First-principles data

Crystal; Symmetry; Theory; Elastic stiffness constant C33 [GPa]; Elastic stiffness constant C44 [GPa]
LiTlIn₂C₂; P6̄m2, #187; r2SCAN; 46.86; 10.08